Formula & Symmetry & System & experiment & Method & Remark & Result \\
\hline
Hg$_7$S$_3$SeTe$_3$ & R3m, No. 160 & - & - & PET-OMat-S (machine-learned potential) & - & bulk modulus B 39 GPa \\
LiBeP & P-6m2 & - & - & PET-OMat-S (machine-learned potential) & doubtful: it relaxed to a cell whose proportions differ from the given one's by over 8%; without LO-TO splitting & highest optical phonon frequency at Γ 569 1/cm \\
Ca$_4$TeSeF$_4$ & Cmmm, No. 65 & (001)-plane biaxial strain: +1% & - & DFT (PBEsol) & - & softest optical mode frequency at q = 0 (negative if unstable) 69.18 1/cm \\
PtPd$_2$Au & P4/mmm, No. 123 & - & - & DFT (r2SCAN) & - & volumetric mass density 16.09 g/cm^3; mean nearest-neighbour (NN) spacing 2.794 Å; cell parameter a 3.999 Å; c-axis lattice parameter 3.903 Å; average of the 12 shortest interatomic distances from the Au site 2.805 Å \\
InGa4AlAs6 & P3m1 & - & - & DFT (r2SCAN) & - & softest optical mode frequency at q = 0 (negative if unstable) 35.32 1/cm; Tr(κ$_L$)/3 at 300 K 21.28 W/(m K); lattice thermal conductivity κ$_⊥$ (normal to c) at 300 K 25.21 W/(m K); orientation-averaged phonon thermal conductivity at 300 K for isotopically pure material 21.58 W/(m K) \\
Cs$_2$Ni$_3$Se$_4$ & Fmmm, No. 69 & - & - & hybrid DFT (HSE06) & - & computed lowest direct bandgap 2.337 eV \\
ScNbO$_4$ & P2$_1$/c, No. 14 & - & - & DFT (r2SCAN) & - & harmonic mean of the directional hole effective masses 2.800 m_e; largest normal-mode wavenumber at the simulation cell's Brillouin-zone center 834.9 1/cm \\
SnHfO$_3$ & P2$_1$/m, No. 11 & - & - & DFT (r2SCAN) & - & average of the 4 shortest interatomic distances from the Sn site 2.238 Å \\
Hf$_2$TaSe$_3$Te$_3$ & P3m1, No. 156 & (0001)-plane biaxial strain: -4.5% & - & rVV10 & - & cell volume per atom 26 Å^3/atom \\
CdZn7S5Se3 & P3m1 & - & - & PET-OMat-S+D3(BJ) (machine-learned potential) & - & enthalpy of formation -0.7 eV/atom \\
SnCdSeTe & Pmc2$_1$, No. 26 & in the unit cell of SnGeSeTe & - & rVV10 & - & electronic density of states near the Fermi level (within about 0.2 eV) 0.150 states/eV per atom \\
In$_6$AlAs$_6$Sb & R3m, No. 160 & - & - & DFT (r2SCAN) & - & cell volume per atom 29 Å^3/atom \\
Ta$_2$ZrWC$_3$ & R3m, No. 160 & - & - & PET-OMat-S (machine-learned potential) & - & enthalpy of formation -0.5 eV/atom \\
Y$_3$AlN & Pm$\bar{3}$m, No. 221 & - & - & DFT (PBEsol) & - & electronic density of states near the Fermi level (within about 0.2 eV) 0.385 states/eV per atom; shear modulus (VRH average) 71.39 GPa; E$_{VRH}$ 171.3 GPa; C11 199.6 GPa; C12 42.75 GPa; C44 67.05 GPa \\
Ta$_2$O$_5$ & Cmmm, No. 65 & - & Ta2O5 (phase not stated): band gap 4.0 eV (n-type) & HISS+SOC & - & computed bandgap energy 4.4 eV \\
Mg$_3$ZnSe$_4$ & P$\bar{4}$3m, No. 215 & - & - & MACE-MPA-0 (machine-learned potential) & without LO-TO splitting & highest optical phonon frequency at Γ 268 1/cm \\